* Fe5Sc [P6/mmm, hexagonal]: SevenNet-l3i5 (machine-learned potential) cell volume per atom 13.3 Å³ per atom
* cubic lead titanate [Pm-3m, cubic]: mBJ (remark: doubtful) conduction-band effective mass 0.90 mₑ
* Li2NbO6Ta [R-3, rhombohedral]: rSCAN conduction-band effective mass 0.64 mₑ
* Ba2LaNi3O7 [Pmmm, orthorhombic]: PBE density of states N(E) averaged over approximately E_F ± 0.4 eV 0.636 states/eV per atom, spin polarization near the Fermi level -41.10 %, max. atomic spin moment m_s 0.628 μ_B
* ZnTiO3 [Pna21], +3% biaxial strain in the (001) plane, other dimensions held: PBE (remark: doubtful) distance from zinc to the closest atom in its first coordination shell 2.001 Å, longest Zn bond length in the first coordination shell 2.138 Å
* Cs4InP4V [I222, orthorhombic], sheared by +4.5% between the [010] and [100] axes: PBE average nearest-neighbour interatomic distance 2.791 Å, distance from phosphorus to the closest atom in its first coordination shell 2.317 Å, longest P bond length in the first coordination shell 2.604 Å
* GeNiPtSi [Pmn21, orthorhombic], (001) in-plane biaxial strain of +2.4%, no out-of-plane cell relaxation: PBEsol density of states N(E) averaged over approximately E_F ± 0.2 eV 0.280 states/eV per atom, strain energy 18.28 meV per atom, mean in-plane normal stress in the tension-positive convention 8.243 GPa
* AgCu2AuSn2 [I4mm], at 3 GPa: PBEsol cell length a 4.061 Å, unit-cell edge length c 12.58 Å, density 10.72 g/cm^3, average nearest-neighbour interatomic distance 2.650 Å, distance from copper to the closest atom in its first coordination shell 2.610 Å, longest Cu bond length in the first coordination shell 2.872 Å
* ordered Ge0.5Si0.5O2 [P321, trigonal], biaxial ε_∥ = +2%, (0001) plane: r²SCAN cell volume per atom 17.3 Å³ per atom
* InN3ScY [P3m1, trigonal]: optB88-vdW (remark: doubtful: it includes the strain energy of another functional's geometry) E_f -1.49 eV/atom
* MoS2Se2W, free-standing 2D crystal, uniaxially strained by +3.2% along a shortest lattice vector: r²SCAN calculated energy band gap 1.41 eV
* O5TaV [P2/m, monoclinic], external pressure of 10 GPa: PBEsol cell length a 3.679 Å, length of lattice vector b 3.554 Å, unit-cell edge length c 12.32 Å, density 6.459 g/cm^3, average nearest-neighbour interatomic distance 1.818 Å, distance from vanadium to the closest atom in its first coordination shell 1.727 Å